Computed values

Compound & Symmetry & Method & Remark & Mixing energy relative to NaLuO$_2$ and NaLuS$_2$ in the I41/amd structure [meV/atom] \\
\hline
Na2Lu2SO3 & C2 & PET-OMAD-S+D3(BJ) (machine-learned potential) & doubtful: the cell's symmetry or starting geometry may have kept it from a lower structure & 106.8 \\